Computed values

| Formula | Space group | System | Functional | Result |
|---|---|---|---|---|
| Sr2Pt2Cd | Immm | +2.25% shear strain between [100] and [010] | r²SCAN | mean nearest-neighbour distance 2.919 Å; min. Pt–1NN distance 2.712 Å; maximum first-shell bond length around platinum 2.824 Å |
| Fe4PtNi3 | C2/m | +2% biaxial strain in the (001) plane, other dimensions held | PBEsol | mean nearest-neighbour distance 2.515 Å; min. Pt–1NN distance 2.572 Å; maximum first-shell bond length around platinum 2.591 Å |
| CdCoO2 | R-3m | -3.6% biaxial strain in the (11-20) plane, other dimensions held | PBEsol | mean nearest-neighbour distance 2.091 Å; min. O–1NN distance 2.036 Å; maximum first-shell bond length around oxygen 2.284 Å |
| NbW3S7Se | Pm | +2% uniaxial strain along [100], other dimensions held | PBE+D3(BJ) | mean nearest-neighbour distance 2.428 Å; min. Se–1NN distance 2.536 Å; maximum first-shell bond length around selenium 2.553 Å |
| WVC2 | P3m1 | on the lattice of WSiC2 | PBEsol | mean nearest-neighbour distance 1.941 Å; mean distance d_avg of the 4 nearest atoms from the V site 1.913 Å |
| ZrTiSi2 | Pmn21 | +2% biaxial strain in the (010) plane, other dimensions held | PBE | mean nearest-neighbour distance 2.586 Å; min. Zr–1NN distance 2.752 Å; maximum first-shell bond length around zirconium 2.968 Å |
| MoS2 | - | nanosheet | PBEsol | mean nearest-neighbour distance 2.392 Å; vertical distance between the top and bottom atoms 3.119 Å; a 3.141 Å; mean distance d_avg of the 3 nearest atoms from the S site 2.392 Å |
| Hf3Si3N8 | C2 | on the lattice of Si3Ge3N8 | PBEsol | mean nearest-neighbour distance 1.792 Å; mean distance d_avg of the 4 nearest atoms from the Hf site 2.037 Å |
| Sc2Ga2AlN5 | C2/m | on the lattice of Sc2In2AlN5 | r²SCAN | mean nearest-neighbour distance 2.116 Å; mean distance d_avg of the 6 nearest atoms from the Ga site 2.251 Å |
| PdNi2 | C2/c | +1.6% biaxial strain in the (010) plane, other dimensions held | PBEsol | mean nearest-neighbour distance 2.507 Å; min. Ni–1NN distance 2.494 Å; maximum first-shell bond length around nickel 2.644 Å |
| LiFeAs2O7 | C2 | on the lattice of LiAlAs2O7 | PBE | mean nearest-neighbour distance 1.742 Å; mean distance d_avg of the 6 nearest atoms from the Fe site 1.978 Å |
| GdYBr6 | - | nanosheet, -0.5% biaxial strain in its plane | PBE | mean nearest-neighbour distance 2.817 Å; vertical distance between the top and bottom atoms 3.250 Å; min. Br–1NN distance 2.813 Å; maximum first-shell bond length around bromine 2.845 Å |
| CsInCl4 | P42/nmc | on the lattice of CsScCl4 | PBEsol | mean nearest-neighbour distance 2.561 Å; mean distance d_avg of the 4 nearest atoms from the In site 2.363 Å |
| Sr2BiTaO6 | I4/m | on the lattice of Ca2BiTaO6 | LDA | mean nearest-neighbour distance 2.089 Å; mean distance d_avg of the 4 nearest atoms from the Sr site 2.500 Å |
| ordered Cd0.5Hg0.5S | P-4m2 | +2% uniaxial strain along [110], other dimensions held | PBEsol | mean nearest-neighbour distance 2.550 Å; min. Cd–1NN distance 2.544 Å; maximum first-shell bond length around cadmium 2.544 Å |
| InGaAlSb3 | P3m1 | +2.25% shear strain between [1-100] and [0001] | PBE | mean nearest-neighbour distance 2.720 Å; min. Ga–1NN distance 2.703 Å; maximum first-shell bond length around gallium 2.737 Å |
| Al3PAs2 | P3m1 | on the lattice of Ga3PAs2 | PBE | mean nearest-neighbour distance 2.435 Å; mean distance d_avg of the 4 nearest atoms from the Al site 2.454 Å |
| W2SnS6 | P3m1 | +4.5% shear strain between [1-100] and [11-20] | PBE+D3(BJ) | mean nearest-neighbour distance 2.443 Å; min. S–1NN distance 2.418 Å; maximum first-shell bond length around sulfur 2.560 Å |
| Cu2ScAlO4 | C2/m | +1% uniaxial strain along [010], other dimensions held | r²SCAN | mean nearest-neighbour distance 1.884 Å; min. Cu–1NN distance 1.846 Å; maximum first-shell bond length around copper 1.850 Å |
| rutile TiO2 | - | +1.5% shear strain between [100] and [001] | PBEsol | mean nearest-neighbour distance 1.940 Å; min. Ti–1NN distance 1.940 Å; maximum first-shell bond length around titanium 1.978 Å |
| TiMo2SnS8 | C2/m | +2.25% uniaxial strain along [100], other dimensions held | PBEsol | mean nearest-neighbour distance 2.420 Å; min. Mo–1NN distance 2.396 Å; maximum first-shell bond length around molybdenum 2.414 Å |
| CoNiSi2 | P21 | +3% uniaxial strain along [001], other dimensions held | PBE | mean nearest-neighbour distance 2.355 Å; min. Ni–1NN distance 2.372 Å; maximum first-shell bond length around nickel 2.831 Å |
| TiSe2 | - | nanosheet | PBEsol | mean nearest-neighbour distance 2.532 Å; vertical distance between the top and bottom atoms 3.110 Å; a 3.462 Å; mean distance d_avg of the 6 nearest atoms from the Ti site 2.532 Å |
| Y2CrMnO6 | P-6m2 | +2.4% biaxial strain in the (10-10) plane, other dimensions held | PBE | mean nearest-neighbour distance 2.042 Å; min. Y–1NN distance 2.296 Å; maximum first-shell bond length around yttrium 2.329 Å |
| SnCdSSe | R3m | on the lattice of SnGeSSe | PBEsol | mean nearest-neighbour distance 2.783 Å; mean distance d_avg of the 6 nearest atoms from the Cd site 2.772 Å |
| MoCo | R-3m | +1.5% biaxial strain in the (0001) plane, other dimensions held | PBE | mean nearest-neighbour distance 2.671 Å; min. Mo–1NN distance 2.671 Å; maximum first-shell bond length around molybdenum 2.714 Å |
| GeTi3O8 | C222 | on the lattice of HfTi3O8 | PBEsol | mean nearest-neighbour distance 1.950 Å; mean distance d_avg of the 6 nearest atoms from the Ge site 1.940 Å |
| Fe8Co7Ni | P4/mmm | -3% biaxial strain in the (001) plane, other dimensions held | PBE | mean nearest-neighbour distance 2.413 Å; min. Ni–1NN distance 2.432 Å; maximum first-shell bond length around nickel 2.432 Å |
| Al2O3 | R3m | +1.5% uniaxial strain along [11-20], other dimensions held | PBE | mean nearest-neighbour distance 1.887 Å; min. O–1NN distance 1.764 Å; maximum first-shell bond length around oxygen 2.026 Å |
| In2O3 | P-3m1 | on the lattice of Gd2O3 | PBEsol | mean nearest-neighbour distance 2.286 Å; mean distance d_avg of the 7 nearest atoms from the In site 2.395 Å |
| TiTa2Nb2N5 | C2/m | +3% biaxial strain in the (010) plane, other dimensions held | PBEsol | mean nearest-neighbour distance 2.160 Å; min. Ti–1NN distance 2.158 Å; maximum first-shell bond length around titanium 2.297 Å |
| ordered Sn0.2Si0.8 | R3m | on the lattice of GeSi4 | PBEsol | mean nearest-neighbour distance 2.321 Å; mean distance d_avg of the 4 nearest atoms from the Sn site 2.462 Å |